r2SCAN meta-GGA run on PdMo4Zr9 [P63/mmc] finished: CIELAB lightness = 82, colour parameter a* = 1, colour coordinate b* = 2, chroma (C*_ab) = 2
r2SCAN meta-GGA run on Sr4Au5Ge2 [P2/m] finished: CIELAB lightness = 76, colour parameter a* = 1, colour coordinate b* = 5, chroma (C*_ab) = 5
r2SCAN meta-GGA run on GaNi3Y2Si4 [P-4m2] finished: CIELAB lightness = 75, colour parameter a* = -2, colour coordinate b* = 1, chroma (C*_ab) = 3
r2SCAN meta-GGA run on NiCoTi2 [P4/mmm] finished: CIELAB lightness = 71, colour parameter a* = 3, colour coordinate b* = -8, chroma (C*_ab) = 9
r2SCAN meta-GGA run on Sr2Pd6BP [R-3m] finished: CIELAB lightness = 76, colour parameter a* = 0.00, colour coordinate b* = 11, chroma (C*_ab) = 11
r2SCAN meta-GGA run on Mg6Ni16Ge7 [Fm-3m] finished: CIELAB lightness = 80, colour parameter a* = 3, colour coordinate b* = 12, chroma (C*_ab) = 12
r2SCAN meta-GGA run on CaNi3ZnC [P6/mmm] finished: CIELAB lightness = 77, colour parameter a* = -1, colour coordinate b* = 6, chroma (C*_ab) = 6
r2SCAN meta-GGA run on Zr4CON2 [P2/m] finished: CIELAB lightness = 88, colour parameter a* = -5, colour coordinate b* = 22, chroma (C*_ab) = 22
r2SCAN meta-GGA run on Al3GaRh2Sc2 [Cm] finished: CIELAB lightness = 77, colour parameter a* = 3, colour coordinate b* = 5, chroma (C*_ab) = 6
r2SCAN meta-GGA run on Ca5Pd [Pmma] finished: CIELAB lightness = 86, colour parameter a* = -2, colour coordinate b* = 14, chroma (C*_ab) = 14
r2SCAN meta-GGA run on Ca3Ni7Zn2 [R-3m] finished: CIELAB lightness = 81, colour parameter a* = -2, colour coordinate b* = 9, chroma (C*_ab) = 9
r2SCAN meta-GGA run on Pb2MgEu [P4/mmm] finished: CIELAB lightness = 86, colour parameter a* = 0.00, colour coordinate b* = 7, chroma (C*_ab) = 7